Simulation summary

Cu<sub>4</sub>In<sub>4</sub>Se<sub>7</sub>S (Imm2, #44), -3.6% strain along [010], no Poisson relaxation / r2SCAN / strain energy 11.21 meV/atom / uniaxial stress (tension positive) -4.048 GPa